compound; symmetry; functional; result
Ca4BiO(PO4)3; P21/m; r2SCAN; "oxygen 2p occupation number per atom 5.1; DOS-weighted average of E − E_VBM over occupied O 2p states -3.11 eV"
Zr₂CuSb; P2₁/m, no. 11; r2SCAN; "zirconium 4d occupation number per atom 3.2; barycentre of the filled part of the Zr 4d band referenced to the Fermi energy -1.76 eV; copper 3d occupation number per atom 9.6; barycentre of the filled part of the Cu 3d band referenced to the Fermi energy -3.46 eV; antimony 5s occupation number per atom 1.5; barycentre of the filled part of the Sb 5s band referenced to the Fermi energy -10.42 eV"
CsFeAlH₆; P312, no. 149; r2SCAN; "hydrogen 1s occupation number per atom 1.2; DOS-weighted average of E − E_VBM over occupied H 1s states -4.20 eV"
Pu₇AsCl₁₂; R-3, no. 148; r²SCAN+U; "arsenic 4p occupation number per atom 3.7; barycentre of the filled part of the As 4p band referenced to the Fermi energy -2.97 eV; chlorine 3p occupation number per atom 5.3; barycentre of the filled part of the Cl 3p band referenced to the Fermi energy -5.82 eV"
PtZn6Ga12; R-3; r2SCAN; "gallium 4p occupation number per atom 2.3; barycentre of the filled part of the Ga 4p band referenced to the Fermi energy -3.92 eV"
K4AgU3S8; R-3m; r²SCAN+rVV10; "potassium 3p occupation number per atom 6.0; barycentre of the filled part of the K 3p band referenced to the Fermi energy -14.63 eV; silver 4d occupation number per atom 9.9; barycentre of the filled part of the Ag 4d band referenced to the Fermi energy -3.67 eV; uranium 6d occupation number per atom 2.3; uranium 5f occupation number per atom 2.9"
Sr₆InCr(BO₃)₆; R-3, no. 148; r²SCAN+U; "indium 5s occupation number per atom 0.5; DOS-weighted average of E − E_VBM over occupied In 5s states -5.87 eV; indium 5p occupation number per atom 0.7; DOS-weighted average of E − E_VBM over occupied In 5p states -4.45 eV; chromium 3d occupation number per atom 4.1; DOS-weighted average of E − E_VBM over occupied Cr 3d states -1.96 eV"
Sb₄PTe₇; P-3m1, no. 164; r²SCAN+rVV10; "antimony 5s occupation number per atom 1.9; barycentre of the filled part of the Sb 5s band referenced to the Fermi energy -9.54 eV; antimony 5p occupation number per atom 2.8; barycentre of the filled part of the Sb 5p band referenced to the Fermi energy -4.41 eV; phosphorus 3p occupation number per atom 3.2; barycentre of the filled part of the P 3p band referenced to the Fermi energy -4.18 eV"
AgBr₄Cl; P-1, no. 2; r²SCAN+rVV10; "silver 4d occupation number per atom 9.9; DOS-weighted average of E − E_VBM over occupied Ag 4d states -2.36 eV; bromine 4p occupation number per atom 5.1; DOS-weighted average of E − E_VBM over occupied Br 4p states -2.72 eV; chlorine 3p occupation number per atom 5.2; DOS-weighted average of E − E_VBM over occupied Cl 3p states -2.89 eV"
NaPd₄As₃; Imm2, no. 44; r2SCAN; "palladium 4d occupation number per atom 9.2; barycentre of the filled part of the Pd 4d band referenced to the Fermi energy -3.44 eV; arsenic 4s occupation number per atom 1.7; barycentre of the filled part of the As 4s band referenced to the Fermi energy -11.50 eV; arsenic 4p occupation number per atom 3.5; barycentre of the filled part of the As 4p band referenced to the Fermi energy -3.89 eV"
NiPd₄In₅; P4/mmm, no. 123; r2SCAN; "nickel 3d occupation number per atom 9.0; barycentre of the filled part of the Ni 3d band referenced to the Fermi energy -1.66 eV; palladium 4d occupation number per atom 9.4; barycentre of the filled part of the Pd 4d band referenced to the Fermi energy -3.37 eV; indium 5s occupation number per atom 1.0; barycentre of the filled part of the In 5s band referenced to the Fermi energy -6.80 eV"
Sr5InAl5; P-6m2; r2SCAN; "indium 5s occupation number per atom 1.6; barycentre of the filled part of the In 5s band referenced to the Fermi energy -4.88 eV; indium 5p occupation number per atom 3.3; barycentre of the filled part of the In 5p band referenced to the Fermi energy -0.69 eV; aluminum 3p occupation number per atom 2.6; barycentre of the filled part of the Al 3p band referenced to the Fermi energy -2.31 eV"